Crystal  Symmetry  Case  Theory  Remark  Result
tetragonal HfZrGe$_2$O$_8$  I-4  +2% (100) biaxial strain  PBE  -  lattice constant c 10.86 Å; density 6.883 g/cm³; mean distance to the nearest neighbour 1.859 Å; shortest distance from O to its first shell of neighbours 1.800 Å; longest distance from O to its first shell of neighbours 1.806 Å; strain normal to the (100) plane -1.480 %
RhCuAl2  P2/m  on the lattice of NiCuAl2  PBE  -  density of states within about 0.2 eV of the Fermi level 0.327 states/eV per atom; mean Fermi velocity 7.138 10⁵ m/s
TiPt2Se3S3  -  sheet  r2SCAN+D3(BJ)  doubtful  ionization energy 5.9 eV
PtCuAl3  P3m1  -1% biaxial strain in the (0001) plane  r²SCAN  without LO-TO splitting  highest zone-center phonon frequency 374 cm-1